Computed values

reaction SnCl3(OH)(g) + e⁻ → SnCl3⁻(g) + OH(g) | ωB97M-V//ωB97X-D3(BJ) (remark: not checked against measurements) | thermochemical threshold at 0 K: -0.49 eV
4H-CSi, (B_Si–F_C) defect complex, 4H host, defect with charge +2 and Cs point-group symmetry | r2SCAN meta-GGA | average distance between the defect B atom and 3 neighboring C atoms: 1.634 Å | average distance between the defect F atom and 2 neighboring Si atoms: 1.937 Å | net μ_spin: 0 Bohr magnetons
additional lithium atom in the amorphous CaMgSi2O6 matrix, EF = (E_VBM + E_CBM)/2 | PBEsol on r2SCAN geometries (remark: not checked against measurements; a learned potential made the glass) | ground-state charge state: 1 e
a-In–Ga–Zn–O with cation ratio In:Ga:Zn = 1:4:1, Ga atom (bonded to 4 O at 1.86 to 1.90 Å) (the higher in coupling of 2 such), undefected host, quenched structure no. 1 | HSE06 on r2SCAN geometries (remark: such values missed their lab check; a learned potential made the glass) | ⁷¹Ga NMR quadrupolar coupling parameter C_Q: 22.2 MHz
amorphous Al2O3 with 7.2 OH per 100 Å² of surface, reaction O-H* + SiHCl3 → O-SiCl3* + H2, 1.11 nm² surface unit cell, gas-phase pressure of 10 Pa | transition-state theory on ωB97M-V//r2SCAN+rVV10 (remark: r2SCAN+rVV10 missed its lab check on sticking probabilities; a higher saddle may lie on the way; includes a surface proton's move; one patch of a glass that a learned potential made; other bonds change too; the slab has a lower form; with estimated vibrations) | log10 k_fwd (k_fwd in s⁻¹, adsorbed reactant) at 250 °C: 5.5
antipolar orthorhombic (Pbca) ZrO2 doped with 3.12 cat.% Ti, fully relaxed, single Zr31TiO64 SQS | r2SCAN+rVV10 (remark: not checked against measurements) | smallest of the three pseudocubic lattice parameters: 5.021 Å | intermediate-length cell edge in the pseudocubic setting: 5.075 Å | longest pseudocubic lattice constant: 5.251 Å
clean InAs(110), reaction Sn (adatom) + In (top layer) → Sn (top layer) + In (adatom) (an adatom's exchange into the top layer), 1.57 nm² cell | RPBE//r2SCAN+rVV10 (remark: not checked against measurements) | barrier height: 0.82 eV | reverse activation energy: 1.46 eV
CH3NH(ads) → CH3N(ads) + H(ads) on C54-TiSi2(131) (Si/Ti termination, a < b < c) | harmonic transition-state theory on r2SCAN+rVV10//rev-vdW-DF2 (remark: the same calculation in rev-vdW-DF2 missed its lab check on barriers) | log10(k1/s⁻¹), forward step, T = 200 °C: 3.5 | log10(k1/s⁻¹), forward step, T = 300 °C: 5.2 | log10(k1/s⁻¹), forward step, T = 400 °C: 6.4 | log₁₀(k_−1/s⁻¹), reverse step, per site with θ = 1 for each reacting adsorbate, T = 300 °C: 0.1